bare Ru(0001), surface Ru atom (bonded to 9 Ru, and to C and O of the adsorbate; 0.1 Å above the adsorbate-free surface's top heavy atom) beside intact adsorbed acetone, coverage 0.99 per nm²; RPBE ΔSCF on r2SCAN+rVV10 geometries; Ru 3d5/2 binding energy (referenced to the Fermi level, calibrated to one measured line): 279.87 eV; ruthenium 3d5/2 core-electron binding energy shift (ΔCEBE) from the same level in the substrate: -0.12 eV